Within LAK, RaTe(001) in No. 225 (10.7 Å thick film) is found to have a valence band maximum below the vacuum level of 4.45 eV. Within DFT (PBEsol), La₂STe₂(110) in No. 36 (8.7 Å thick film) is found to have a valence band maximum below the vacuum level of 4.83 eV. NaLiSeO₄(100) in No. 82 (13.2 Å thick film) was studied in DFT (PBEsol), where its valence band maximum below the vacuum level equals 7.49 eV. Within HSE06+D3, a 2D slab of Sc₂S₃ in No. 164 (3-layer-thick film) is found to have a valence band maximum below the vacuum level of 7.62 eV.